Calculated properties

MoTe4Br, ultrathin sheet, uniaxially strained in-plane by +1%, normal to a shortest lattice vector by DFT (PBEsol) -> electron affinity 4.02 eV
BiSbSTe2, ultrathin sheet by DFT (PBE) -> electron affinity 4.43 eV
AgBiCl4 (silver bismuth chloride), ultrathin sheet by DFT (PBEsol) -> electron affinity 4.58 eV
W3Se5S, ultrathin sheet, biaxially strained in plane by +2% by revPBE (remark: doubtful) -> electron affinity 3.77 eV
HgCl2, sheet, on the lattice of CdCl2 by DFT (PBEsol) -> electron affinity 4.88 eV
ZnBi2Te4 (zinc bismuth telluride), ultrathin sheet, biaxially strained in plane by +3.6% by DFT (LDA) -> electron affinity 4.85 eV
W2S3Se, sheet, +1.5% uniaxial strain along a shortest lattice vector by DFT (r2SCAN) (remark: doubtful) -> electron affinity 3.54 eV
Mo3S4Se2, ultrathin sheet, biaxially strained in plane by -0.5% by DFT (PBE) (remark: doubtful) -> electron affinity 4.11 eV